Computed values

formula & symmetry & case & method & result \\
\hline
Co15Ge2Si3 & I4/mmm & - & DFT-r2SCAN & volume 11 Å³/atom \\
TmIr4B4 & P42/n & - & DFT-r2SCAN & volume 13 Å³/atom \\
CdSnS2 & R-3m & - & r2SCAN+rVV10 & volume 22 Å³/atom \\
m-Ni₄B₃ & - & H at an interstitial site & DFT-r2SCAN & binding energy of one added H atom -0.56 eV; volume that one added H atom takes up 1.8 Å³; change of the cell's net moment with one H atom added 0.00 μB \\
orthorhombic Zn₃(OH)₂Se₂ & Fdd2, no. 43 & - & DFT-HSE06 & calculated least direct gap 1.90 eV; calculated band gap with spin-orbit coupling 1.78 eV \\
tetragonal Ba₂Nb₂O₅N & P4/mmm, no. 123 & - & DFT-r2SCAN & bulk modulus 188 GPa \\
triclinic Ga₂Ge₂O₇ (1̄21) surface & P1̄, no. 2 & - & DFT-r2SCAN & surface energy 1.1 J/m2 \\
hexagonal GaTi₄N₃ & P6₃/mmc, no. 194 & - & DFT-r2SCAN & volume 11 Å³/atom \\
orthorhombic YGe₃ & Cmcm, no. 63 & - & DFT-r2SCAN & volume 21 Å³/atom \\
triclinic (As₄S₅)(S₈)₃ & P1, no. 1 & - & r2SCAN+rVV10 & calculated band gap 2.5 eV \\
Al8Ge & I4/mmm & - & DFT-r2SCAN & volume 16 Å³/atom \\
cubic Mn₄GeSe₈ & F4̄3m, no. 216 & - & DFT-r2SCAN & energy of formation -0.6 eV/atom \\